N on O's site in amorphous In-Ga-Zn oxide (In:Ga:Zn = 1:2:1), at an O site originally bonded to Ga at 1.86 Å, In at 2.06 Å, In at 2.16 Å, Fermi level at the conduction band minimum, against ½N2 and ½O2 by HISS (remark: a learned potential made the glass; not checked against measurements, and a related check on crystals missed; a single hole may be bound too weakly; one site in one model; may include the glass's own relaxation) => energy of formation for charge state 0 4.74 eV
cyclo[C(CCH)CCHCHCHCH] adsorbed on Mo(110) precovered with 10.7 O per nm², 1.12 nm² cell by RPBE//rev-vdW-DF2 (remark: the same calculation in rev-vdW-DF2 missed its lab check on clean surfaces; the layer rearranges into a higher form than its reference, and a lower one may exist; the layer has a lower arrangement that the search missed) => formation energy w.r.t. CH4(g) + H2(g) 10.57 eV, ΔE_ads relative to the clean surface (positive = weaker adsorption) 1.53 eV
cyclic adsorbate cyclo[C(CH3)N(CH3)SiN(CH3)] on a Co(0001) slab by optB88-vdW//rev-vdW-DF2 (remark: the same calculation in rev-vdW-DF2 missed its lab check) => formation energy with CH4(g), NH3(g), SiH4(g) and H2(g) as reference species 2.60 eV
interstitial O2 in a-InGaZnO with In:Ga:Zn = 10:1:1, at a site beside a void where it rests at charge 0 as a triplet O2 molecule, with O bonded to Zn at 2.49 Å, and O bonded to no metal, Fermi level at the conduction band minimum, against O2 gas by DD-PBE0 (remark: a learned potential made the glass; not checked against measurements, and a related check on crystals missed; without dispersion; one site in one model) => energy of formation for charge state 0 1.03 eV
CHC(CF)O/Cu(111) by rev-vdW-DF2 (remark: this method missed its lab check) => formation energy with CH4(g), H2O(g), HF(g) and H2(g) as reference species 6.75 eV
NH2 adsorbed on the (111) face of iridium after preadsorption of 1.2 C5H4CH3 groups per nm², 1.61 nm² cell by r²SCAN+rVV10//rev-vdW-DF2 (remark: the same calculation in rev-vdW-DF2 missed its lab check on clean surfaces) => formation energy w.r.t. NH3(g) + H2(g) -0.39 eV
O interstitial in an amorphous Ga-Zn mixed oxide (Ga:Zn = 1:5 by moles of metal), at a site where it rests at charge 0 as a peroxide ion, with O bonded to Zn at 2.03 Å, Zn at 2.04 Å, Zn at 2.06 Å, and O bonded to Zn at 1.93 Å, Zn at 2.10 Å, Fermi level at the conduction band minimum, against ½O2 by HISS (remark: a learned potential made the glass; not checked against measurements, and a related check on crystals missed; one site in one model) => energy of formation for charge state 0 0.52 eV, energy of formation for charge state -2 -2.12 eV
Mo(NH)(OH)Cl adsorbed on the Mo/N-terminated (001) surface of β-Mo2N by optB88-vdW//rev-vdW-DF2 (remark: the same calculation in rev-vdW-DF2 missed its lab check) => formation energy relative to Mo(s), HCl(g), NH3(g), H2O(g) and H2(g) -3.19 eV
W(CO) on Si-terminated tetragonal WSi2(112) by rev-vdW-DF2 (remark: this method missed its lab check) => ΔE_form (ref. W(s), CH4(g), H2O(g), H2(g)) 2.03 eV
PO on Al/Rh-terminated RhAl(110) by rev-vdW-DF2 (remark: this method missed its lab check) => formation energy taking H2O(g), PH3(g) and H2(g) as reference states -1.46 eV
interstitial O in amorphous In-Ga-Zn-O with an In:Ga:Zn atomic ratio of 1:3:6, at a site where it rests at charge 0 as a peroxide ion, with O bonded to Zn at 2.04 Å, In at 2.27 Å, Zn at 2.34 Å, and O bonded to Zn at 1.99 Å, Zn at 2.12 Å, Fermi level at the conduction band minimum, against ½O2 by DD-PBE0 (remark: a learned potential made the glass; not checked against measurements, and a related check on crystals missed; one site in one model) => energy of formation for charge state 0 0.98 eV, energy of formation for charge state -2 -2.07 eV
Ti(CH3C(CH2)CH3)(CH3)Cl2 adsorbed on Al-terminated γ-TiAl(110) by RPBE//rev-vdW-DF2 (remark: the same calculation in rev-vdW-DF2 missed its lab check; some starts fell apart, so it may be short-lived) => ΔE_form (ref. Ti(s), CH4(g), HCl(g), H2(g)) 1.70 eV
Ru(C2H5)Cp adsorbed on Ru(10-15) by RPBE//rev-vdW-DF2 (remark: the same calculation in rev-vdW-DF2 missed its lab check) => energy of formation from Ru(s), CH4(g) and H2(g) 7.18 eV
AlH(CH3)2F surface species on an Al3Ta(110) slab with aluminum termination by r²SCAN+rVV10//rev-vdW-DF2 (remark: the same calculation in rev-vdW-DF2 missed its lab check) => ΔE_form (ref. Al(s), CH4(g), HF(g), H2(g)) -1.88 eV
interstitial H in amorphous InGaZnO4 of low density (4.75 g/cm³), mean over sites, Fermi level at the conduction band minimum, against ½H2 by HSE06 (remark: a learned potential made the glass; not checked against measurements; some of its traps are shallow in r2SCAN, and may ionise in a larger cell) => energy of formation for charge state -1 0.08 eV
CH2C on Si/Ti-terminated Ti5Si3(0001) by rev-vdW-DF2 (remark: this method missed its lab check; the program warned about an electronic state) => formation energy w.r.t. CH4(g) + H2(g) 1.27 eV
atomic H adsorbed on Si-terminated hexagonal MoSi2(10-11) by rev-vdW-DF2 (remark: this method missed its lab check) => ΔEf (vs. H2(g)) -0.44 eV
O interstitial in an amorphous In-Ga mixed oxide (In:Ga = 3:1 by moles of metal), at a site where it rests at charge 0 as a peroxide ion, with O bonded to Ga at 1.96 Å, In at 2.20 Å, and O bonded to Ga at 1.88 Å, In at 2.56 Å, Fermi level at the conduction band minimum, against ½O2 by DD-PBE0 (remark: a learned potential made the glass; not checked against measurements, and a related check on crystals missed; a single hole may be bound too weakly; one site in one model) => energy of formation for charge state -1 0.30 eV
single N-for-O substitution in an amorphous oxide with cation composition In:Ga:Zn = 4:1:1, mean over sites, Fermi level at the conduction band minimum, against ½N2 and ½O2 by HSE06 (relaxed in HSE06) (remark: a learned potential made the glass; not checked against measurements, and a related check on crystals missed) => energy of formation for charge state 0 4.77 eV, energy of formation for charge state -1 4.32 eV
O interstitial in an amorphous In-Zn mixed oxide (In:Zn = 2:1 by moles of metal), at a site where it rests at charge 0 as a peroxide ion, with O bonded to Zn at 2.08 Å, In at 2.18 Å, In at 2.44 Å, and O bonded to In at 2.26 Å, In at 2.27 Å, Fermi level at the conduction band minimum, against ½O2 by r2SCAN (remark: a learned potential made the glass; not checked against measurements, and a related check on crystals missed; one site in one model; includes a lasting rearrangement of the glass) => energy of formation for charge state -2 -0.37 eV
interstitial H in the near-interface region of the Al2O3/GaN(0001) system, 3.5 Å into the GaN from interface 2, the N face, (000-1), of GaN against Al2O3, bonded to 1 N at charge +1, bonded to 3 Ga at charge -1, Fermi level at the VBM of GaN, against H2 molecules by r2SCAN (remark: one site in one model; its depth differs with its charge; not checked against measurements) => formation energy for a defect charge of +1 -0.70 eV, formation energy for a defect charge of -1 4.07 eV
Ta(CH3NCH2)(N(CH3)2) adsorbed on N-terminated ε-TaN(10-11) by rev-vdW-DF2 (remark: this method missed its lab check) => ΔE_form (ref. Ta(s), CH4(g), NH3(g), H2(g)) 1.17 eV
SiHCH3 surface species on a Mo5Si3(110) slab with silicon termination by RPBE//rev-vdW-DF2 (remark: the same calculation in rev-vdW-DF2 missed its lab check; some starts fell apart, so it may be short-lived) => formation energy taking CH4(g), SiH4(g) and H2(g) as reference states -0.04 eV
BN adsorbed on Si-terminated TaSi2(10-12) by optB88-vdW//rev-vdW-DF2 (remark: the same calculation in rev-vdW-DF2 missed its lab check) => formation energy taking BH3(g), NH3(g) and H2(g) as reference states -1.33 eV